Calculated properties

rev-vdW-DF2 predicts that the adsorbed Ta(CH₃)(NH₃)Cl₂ species on the N-terminated (101̄1) facet of ε-phase TaN (remark: some starts fell apart, so it may be short-lived) has a closest H(ads)–Ta(surf) contact of 2.08 Å.